Simulation summary

crystal  case  functional  remark  result
W(110) (clean surface)  H2 adsorbed on a full inhibitor layer of acetylacetone (enol) (bound by Hacac → C5H7O2* + ½ H2; 2.7 per nm²), supercell area of 1.48 nm²  r2SCAN+rVV10  -  Δμz of the cell on adsorption, with z along the outward normal and positive meaning positive end outward 0.00 e Å; ΔΦ_ads 0.01 eV; ΔZPE for adsorption 0.04 eV; entropy of adsorption in the harmonic approximation at 250 °C and 1 bar -64 J/(mol K)
SiOCH model surface of methylated a-SiO2 (2.8 Si-CH3/nm², 1.4 OH/nm²)  H2 adsorbed on a full inhibitor layer of methanesulfonic acid (bound by MeSO3H + OH* → CH3SO3* + H2O; 0.7 per nm²), supercell area of 1.45 nm²  r2SCAN+rVV10  one patch of a glass that a learned potential made; the slab may have a lower form  Δμz of the cell on adsorption, with z along the outward normal and positive meaning positive end outward -0.03 e Å; ΔZPE for adsorption 0.04 eV; entropy of adsorption in the harmonic approximation at 250 °C and 1 bar -57 J/(mol K)
bare Cu(111)  methanethiol adsorbed, 0.88 nm² cell  r2SCAN+rVV10  -  Δμz of the cell on adsorption, with z along the outward normal and positive meaning positive end outward 0.48 e Å; ΔΦ_ads -0.98 eV; ΔZPE for adsorption 0.03 eV; entropy of adsorption in the harmonic approximation at 250 °C and 1 bar -146 J/(mol K)
a-Si3N4 with an areal density of 4.3 per nm² for NH2 and 4.3 per nm² for NH  (cyclopentadienyl)tris(dimethylamido)zirconium adsorbed, supercell area of 1.16 nm²  r2SCAN+rVV10  one patch of a glass that a learned potential made; the slab has a lower form  Δμz of the cell on adsorption, with z along the outward normal and positive meaning positive end outward 0.01 e Å; ΔZPE for adsorption 0.05 eV; entropy of adsorption in the harmonic approximation at 250 °C and 1 bar -213 J/(mol K)
Mo(110) (clean surface)  butylphosphonic acid adsorbed, supercell area of 1.12 nm²  r2SCAN+rVV10  -  Δμz of the cell on adsorption, with z along the outward normal and positive meaning positive end outward 0.64 e Å; ΔΦ_ads -1.06 eV; ΔZPE for adsorption -0.05 eV; entropy of adsorption in the harmonic approximation at 250 °C and 1 bar -209 J/(mol K)
amorphous HfO2 with 6.7 OH/nm²  1-hexyne adsorbed, supercell area of 1.19 nm²  r2SCAN+rVV10  one patch of a glass that a learned potential made  Δμz of the cell on adsorption, with z along the outward normal and positive meaning positive end outward 0.01 e Å; ΔZPE for adsorption 0.02 eV; entropy of adsorption in the harmonic approximation at 250 °C and 1 bar -171 J/(mol K)
Ru(0001) (clean surface)  MoO2Cl2 adsorbed, supercell area of 1.01 nm²  r2SCAN+rVV10  the adsorbed molecule has a nearly broken bond  Δμz of the cell on adsorption, with z along the outward normal and positive meaning positive end outward 0.08 e Å; ΔΦ_ads -0.19 eV; ΔZPE for adsorption 0.00 eV; entropy of adsorption in the harmonic approximation at 250 °C and 1 bar -188 J/(mol K)
Si(100)-(2×1), with one Cl on each dimer atom  BCl3 adsorbed, 1.18 nm² cell  r2SCAN+rVV10  -  Δμz of the cell on adsorption, with z along the outward normal and positive meaning positive end outward -0.03 e Å; ΔZPE for adsorption 0.01 eV; entropy of adsorption in the harmonic approximation at 250 °C and 1 bar -138 J/(mol K)